First-principles data

Within r2SCAN+rVV10, Cu2CdGeTe4 (I-42m, no. 121) is found to have a bulk over shear modulus of 2.41, a longitudinal sound speed of 3.73 km/s, a transverse sound speed of 1.93 km/s, a mean sound speed of 2.16 km/s, a Debye temperature of 211 K and a minimum lattice thermal conductivity of 0.46 W/(m K). Within r2SCAN meta-GGA, the Ca-La-Ni compound Ca3La3Ni4 (Amm2, no. 38) (remark: metallic, and in good metals electrons carry most of the heat) is found to have a bulk over shear modulus of 3.52, a longitudinal sound speed of 3.28 km/s, a transverse sound speed of 1.49 km/s, a mean sound speed of 1.68 km/s, a Debye temperature of 171 K and a minimum lattice thermal conductivity of 0.41 W/(m K). Within r2SCAN meta-GGA, the V-Mo-Ru compound V6Mo5Ru (Immm, no. 71) (remark: metallic, and in good metals electrons carry most of the heat) is found to have a bulk over shear modulus of 2.56, a longitudinal sound speed of 6.55 km/s, a transverse sound speed of 3.32 km/s, a mean sound speed of 3.72 km/s, a Debye temperature of 458 K and a minimum lattice thermal conductivity of 1.3 W/(m K). Within r2SCAN meta-GGA, ThSi2 (I41/amd) (remark: metallic, and in good metals electrons carry most of the heat) is found to have a bulk over shear modulus of 2.47, a longitudinal sound speed of 4.69 km/s, a transverse sound speed of 2.41 km/s, a mean sound speed of 2.70 km/s, a Debye temperature of 293 K and a minimum lattice thermal conductivity of 0.71 W/(m K). Within r2SCAN meta-GGA, La2Rh4AlGe3 (lanthanum rhodium aluminum germanide) (P-4m2, no. 115) (remark: metallic, and in good metals electrons carry most of the heat) is found to have a bulk over shear modulus of 3.69, a longitudinal sound speed of 4.72 km/s, a transverse sound speed of 2.11 km/s, a mean sound speed of 2.38 km/s, a Debye temperature of 267 K and a minimum lattice thermal conductivity of 0.71 W/(m K). Within r2SCAN meta-GGA, beta-tin tetraborate is found to have a bulk over shear modulus of 1.16, a longitudinal sound speed of 8.41 km/s, a transverse sound speed of 5.32 km/s, a mean sound speed of 5.86 km/s, a Debye temperature of 853 K and a minimum lattice thermal conductivity of 2.5 W/(m K). the Mg-Fe-Rh compound MgFe2Rh3 (P4/mmm, no. 123) was studied in r2SCAN meta-GGA (remark: metallic, and in good metals electrons carry most of the heat), where its bulk over shear modulus equals 1.80, its longitudinal sound speed equals 5.89 km/s, its transverse sound speed equals 3.33 km/s, its mean sound speed equals 3.70 km/s, its Debye temperature equals 458 K and its minimum lattice thermal conductivity equals 1.2 W/(m K). Sr2CaSe3 (strontium calcium selenide) (P-3m1, no. 164) was studied in r2SCAN+rVV10, where its bulk over shear modulus equals 1.50, its longitudinal sound speed equals 4.61 km/s, its transverse sound speed equals 2.74 km/s, its mean sound speed equals 3.03 km/s, its Debye temperature equals 294 K and its minimum lattice thermal conductivity equals 0.60 W/(m K).